Formula; Case; Functional; Remark; Result
SiGe (space group F-43m) doped with P to 1.5×10²¹ cm⁻³ (6.25% substitution of Si); ordered alloy, periodic array of neutral dopants, at the undoped r2SCAN lattice, no spin-orbit coupling; TASK on r²SCAN geometries; "the same calculation in HSE06 missed its lab check; the sampled k-points may miss some valleys"; "Fermi energy referenced to the VBM 1.431 eV; m*_opt (electrons) 0.396 m_e; unscreened plasma frequency 2.26 eV"
Ge (Fd-3m) with As on 0.463% of the Ge sites (2.0×10²⁰ cm⁻³); periodic array of neutral dopants, at the undoped r2SCAN lattice, no spin-orbit coupling, conduction band edge taken at L; r2SCAN; "the same calculation in HSE06 missed its lab check; the sampled k-points may miss some valleys"; "Fermi energy referenced to the VBM 0.632 eV; shift of the absorption edge to higher energy 0.273 eV; m*_opt (electrons) 0.139 m_e; unscreened plasma frequency 1.42 eV"
3C-SiC (F-43m) with Te on 3.12% of the Si sites (1.5×10²¹ cm⁻³); periodic array of neutral dopants, at the undoped r2SCAN lattice, site symmetry -43m, no spin-orbit coupling; TASK on r²SCAN geometries; "the same calculation in HSE06 missed its lab check; another form is close in energy, and other methods may prefer it"; "Fermi energy referenced to the VBM 2.803 eV; m*_opt (electrons) 0.401 m_e; unscreened plasma frequency 3.22 eV"
In2O3 (Ia-3) with Sn on 1.56% of the In sites (4.8×10²⁰ cm⁻³); periodic array of neutral dopants, site beside 6 O, at the undoped r2SCAN lattice, site symmetry -3, no spin-orbit coupling; r2SCAN; "the same calculation in HSE06 missed its lab check; another form is close in energy, and other methods may prefer it"; "Fermi energy referenced to the VBM 2.459 eV; shift of the absorption edge to higher energy 0.821 eV; m*_opt (electrons) 0.330 m_e; unscreened plasma frequency 1.41 eV"
β-Ga2O3 (C2/m) with substitutional Si_Ga at a concentration of 3.2×10²¹ cm⁻³ (8.33% of Ga sites); periodic array of neutral dopants, site beside 4 O, at the undoped r2SCAN lattice, no spin-orbit coupling; HSE06 on r²SCAN geometries; this method missed its lab check; "Fermi energy referenced to the VBM 5.847 eV; shift of the absorption edge to higher energy 1.722 eV; m*_opt (electrons) 0.550 m_e; unscreened plasma frequency 2.82 eV"
R3m InGaZnO4 with 11.1% of the Ga atoms replaced by Ge (1.4×10²¹ cm⁻³); crystal with Ga and Zn in separate layers, periodic array of neutral dopants, at the undoped r2SCAN lattice, no spin-orbit coupling; TASK on r²SCAN geometries; the same calculation in HSE06 missed its lab check; "Fermi energy referenced to the VBM 3.798 eV; shift of the absorption edge to higher energy 1.142 eV; m*_opt (electrons) 0.471 m_e; unscreened plasma frequency 2.00 eV"
R3m InGaZnO4 with 11.1% of the Zn atoms replaced by Al (1.4×10²¹ cm⁻³); crystal with Ga and Zn in separate layers, periodic array of neutral dopants, at the undoped r2SCAN lattice, no spin-orbit coupling; LAK on r²SCAN geometries; the same calculation in HSE06 missed its lab check; "Fermi energy referenced to the VBM 3.388 eV; shift of the absorption edge to higher energy 1.421 eV; m*_opt (electrons) 0.468 m_e; unscreened plasma frequency 2.00 eV"
In2O3 (space group Ia-3) with 4.17% of the O atoms replaced by H (1.9×10²¹ cm⁻³); periodic array of neutral dopants, at the undoped r2SCAN lattice, no spin-orbit coupling; LAK on r²SCAN geometries; "the same calculation in HSE06 missed its lab check; the Fermi level is uncertain"; "Fermi energy referenced to the VBM 3.578 eV; shift of the absorption edge to higher energy 1.689 eV"
β-Ga2O3 (C2/m) with W on 8.33% of the Ga sites (3.2×10²¹ cm⁻³); periodic array of neutral dopants, site beside 6 O, at the undoped r2SCAN lattice, site symmetry m, no spin-orbit coupling; r2SCAN; "the same calculation in HSE06 missed its lab check; dopant states pin the Fermi level, so the carrier count is an estimate"; "Fermi energy referenced to the VBM 3.621 eV; shift of the absorption edge to higher energy 0.638 eV"
R3m InGaZnO4 with 25% of the In atoms replaced by Ta (3.1×10²¹ cm⁻³); crystal with Ga and Zn in separate layers, periodic array of neutral dopants, at the undoped r2SCAN lattice, no spin-orbit coupling; TASK on r²SCAN geometries; "the same calculation in HSE06 missed its lab check; the band is ill-defined, so it's taken as rigid; the Fermi level is uncertain; dopant states pin the Fermi level, so the carrier count is an estimate"; "Fermi energy referenced to the VBM 4.286 eV; shift of the absorption edge to higher energy 1.623 eV"
β-Ga2O3 (C2/m) with Zr on 1.67% of the Ga sites (6.3×10²⁰ cm⁻³); periodic array of neutral dopants, site beside 6 O, at the undoped r2SCAN lattice, no spin-orbit coupling; LAK on r²SCAN geometries; the same calculation in HSE06 missed its lab check; "Fermi energy referenced to the VBM 4.105 eV; shift of the absorption edge to higher energy 0.869 eV; m*_opt (electrons) 0.399 m_e; unscreened plasma frequency 1.48 eV"
silicon-doped InAs (F-43m) with a dopant concentration of 2.8×10²⁰ atoms/cm³ (1.56% of the indium replaced); periodic array of neutral dopants, at the undoped r2SCAN+rVV10 lattice, no spin-orbit coupling; LAK on r²SCAN geometries; "the same calculation in HSE06 missed its lab check; the Fermi level is uncertain; the sampled k-points may miss some valleys"; "Fermi energy referenced to the VBM 1.611 eV; shift of the absorption edge to higher energy 1.103 eV"